Computed values

According to r2SCAN meta-GGA, an N dangling bond (backed by two Si) near the interface of Si3N4 on the polar faces of Al0.25Ga0.75N (3.3 Å into the amorphous Si3N4 from interface 1, the metal face, (0001), of Al0.25Ga0.75N against Si3N4) (remark: one site in one model; one charge is only metastable; the glass itself may hold the carrier; the defect moves or rebonds away from this site; the same calculation in HSE06 missed its lab check) has a transition level above valence band of Al0.25Ga0.75N (0/-1) of 0.44 eV.
At the r2SCAN meta-GGA level, interstitial H near the interface of Al2O3 on Al0.25Ga0.75N(0001) (5.0 Å into the Al0.25Ga0.75N from interface 2, the N face, (000-1), of Al0.25Ga0.75N against Al2O3, bonded to 1 Ga + 1 N at charge +1, bonded to 1 Al + 2 Ga at charge -1) (remark: one site in one model; the same calculation in HSE06 missed its lab check) shows a transition level above valence band of Al0.25Ga0.75N (+1/-1) of 2.30 eV.